When In0.4375Al0.125Ga0.4375As/Al0.75Ga0.25As on In0.125Al0.875As(001) is calculated with HSE06+SOC, the electron barrier from the first layer into the second is 0.489 eV, the hole barrier from the first layer into the second is 0.422 eV, the calculated first layer's gap is 0.976 eV and the calculated second layer's gap is 1.89 eV.

When K0.5Ag0.5SbO3/KTaO3 on SrTiO3(001) is calculated with a dielectric-dependent hybrid+SOC (remark: this method failed a lab check: barrier for electrons), the electron barrier from the first layer into the second is 1.99 eV.

When In0.6875Al0.3125As0.4375P0.5625/In0.5625Ga0.4375As on InP(110) is calculated with HSE06+SOC, the electron barrier from the first layer into the second is -0.495 eV, the hole barrier from the first layer into the second is -0.373 eV, the calculated first layer's gap is 1.48 eV and the calculated second layer's gap is 0.608 eV.

When the ZnxCd1−xSe (x = 0.375)/Zn0.5625Cd0.3125Mg0.125Se0.375Te0.625 interface, coherently strained to (001)-oriented InP is calculated with HSE06+SOC, the electron barrier from the first layer into the second is 0.647 eV, the hole barrier from the first layer into the second is -0.632 eV, the calculated first layer's gap is 1.62 eV and the calculated second layer's gap is 1.63 eV.

We ran HSE06+SOC on ZnS0.875Te0.125/ZnS0.5625Te0.4375 on GaAs(001) and found that its electron barrier from the first layer into the second is 0.231 eV, its hole barrier from the first layer into the second is -0.470 eV, its calculated first layer's gap is 2.44 eV and its calculated second layer's gap is 2.20 eV.

We ran HSE06+SOC on the ZnxMg1−xSe (x = 0.8125)/ZnxMg1−xS (x = 0.25) interface, coherently strained to (001)-oriented GaAs and found that its electron barrier from the first layer into the second is 0.368 eV, its hole barrier from the first layer into the second is 1.20 eV, its calculated first layer's gap is 2.49 eV and its calculated second layer's gap is 4.06 eV.

When the InP/InAs1−xPx (x = 0.5625) interface, coherently strained to (001)-oriented InP is calculated with HSE06+SOC, the electron barrier from the first layer into the second is -0.199 eV, the hole barrier from the first layer into the second is -0.289 eV, the calculated first layer's gap is 1.38 eV and the calculated second layer's gap is 0.896 eV.

We ran HSE06+SOC on the AlxGa1−xP (x = 0.3125)/InxGa1−xP (x = 0.1875) interface, coherently strained to (001)-oriented GaP and found that its electron barrier from the first layer into the second is 0.129 eV, its hole barrier from the first layer into the second is -0.272 eV, its calculated first layer's gap is 2.22 eV and its calculated second layer's gap is 2.07 eV.

When GaAs/In0.1875Al0.5Ga0.3125P on GaAs(110) is calculated with HSE06+SOC, the electron barrier from the first layer into the second is 0.107 eV, the hole barrier from the first layer into the second is 0.676 eV, the calculated first layer's gap is 1.30 eV and the calculated second layer's gap is 2.09 eV.

When the BiAlxLu1−xO3 (x = 0.75)/KNbxSb1−xO3 (x = 0.25) interface, coherently strained to (001)-oriented BiAl0.75Lu0.25O3 is calculated with a dielectric-dependent hybrid+SOC (remark: this method failed a lab check: barrier for electrons), the electron barrier from the first layer into the second is -0.481 eV.

We ran HSE06+SOC on the ZnS1−xTex (x = 0.375)/Hg0.5Zn0.4375Mg0.0625S interface, coherently strained to (001)-oriented MgS and found that its electron barrier from the first layer into the second is -1.16 eV, its hole barrier from the first layer into the second is 0.761 eV, its calculated first layer's gap is 2.03 eV and its calculated second layer's gap is 1.63 eV.

When the GaAs/Al0.375Ga0.625As0.875P0.125 interface, coherently strained to (001)-oriented GaAs is calculated with HSE06+SOC, the electron barrier from the first layer into the second is 0.342 eV, the hole barrier from the first layer into the second is 0.258 eV, the calculated first layer's gap is 1.30 eV and the calculated second layer's gap is 1.90 eV.

When the InP/ZnxMg1−xSe (x = 0.1875) interface, coherently strained to (110)-oriented InP is calculated with HSE06+SOC (remark: this method failed a lab check: barrier for electrons), the electron barrier from the first layer into the second is 0.627 eV.

We ran HSE06+SOC on the In0.375Al0.4375Ga0.1875As/In0.625Al0.375P0.6875Sb0.3125 interface, coherently strained to (001)-oriented InP and found that its electron barrier from the first layer into the second is 0.271 eV, its hole barrier from the first layer into the second is -0.232 eV, its calculated first layer's gap is 1.28 eV and its calculated second layer's gap is 1.32 eV.

We ran HSE06+SOC on the GaAs/GaP interface, coherently strained to (001)-oriented GaAs0.5P0.5 and found that its electron barrier from the first layer into the second is -0.00180 eV, its hole barrier from the first layer into the second is 0.504 eV, its calculated first layer's gap is 1.41 eV and its calculated second layer's gap is 1.91 eV.

When the GaAs1−xSbx (x = 0.6875)/Al0.875Ga0.125As0.4375Sb0.5625 interface, coherently strained to (001)-oriented GaSb is calculated with HSE06+SOC, the electron barrier from the first layer into the second is 0.517 eV, the hole barrier from the first layer into the second is 0.455 eV, the calculated first layer's gap is 0.300 eV and the calculated second layer's gap is 1.27 eV.

When β-Al0.25In0.25Ga1.5O3/β-AlIn0.5Ga0.5O3 on β-Ga2O3(001) is calculated with a dielectric-dependent hybrid+SOC, the electron barrier from the first layer into the second is 0.140 eV, the calculated first layer's gap is 5.04 eV and the calculated second layer's gap is 5.14 eV.

When ZnS/ZnS0.25Se0.75 on Zn0.9375Cd0.0625S(001) is calculated with HSE06+SOC, the electron barrier from the first layer into the second is -0.155 eV, the hole barrier from the first layer into the second is -0.679 eV, the calculated first layer's gap is 3.34 eV and the calculated second layer's gap is 2.51 eV.

We ran HSE06+SOC on AlAs/AlP on AlAs0.25P0.75(001) and found that its electron barrier from the first layer into the second is -0.211 eV, its hole barrier from the first layer into the second is 0.613 eV, its calculated first layer's gap is 1.75 eV and its calculated second layer's gap is 2.15 eV.

When In0.5Al0.5As/In0.5625Ga0.4375As on InP(110) is calculated with HSE06+SOC, the electron barrier from the first layer into the second is -0.528 eV, the hole barrier from the first layer into the second is -0.284 eV, the calculated first layer's gap is 1.42 eV and the calculated second layer's gap is 0.608 eV.

We ran HSE06+SOC on the GaSb/Hg0.4375Zn0.1875Mg0.375Se interface, coherently strained to (110)-oriented GaSb (remark: this method failed a lab check: barrier for electrons) and found that its electron barrier from the first layer into the second is -0.861 eV.

We ran HSE06+SOC on Zn0.4375Cd0.5625Se/Zn0.1875Cd0.25Mg0.5625S0.625Se0.375 on InP(001) and found that its electron barrier from the first layer into the second is 0.620 eV, its hole barrier from the first layer into the second is 0.633 eV, its calculated first layer's gap is 1.68 eV and its calculated second layer's gap is 2.94 eV.

We ran HSE06+SOC on In0.25Al0.1875Ga0.5625As/In0.0625Al0.125Ga0.8125As0.75Sb0.25 on GaAs(001) and found that its electron barrier from the first layer into the second is 0.126 eV, its hole barrier from the first layer into the second is -0.354 eV, its calculated first layer's gap is 1.26 eV and its calculated second layer's gap is 1.04 eV.

We ran HSE06+SOC on the InxGa1−xAs (x = 0.0625)/AlAs interface, coherently strained to (001)-oriented GaAs and found that its electron barrier from the first layer into the second is 0.169 eV, its hole barrier from the first layer into the second is 0.611 eV, its calculated first layer's gap is 1.19 eV and its calculated second layer's gap is 1.97 eV.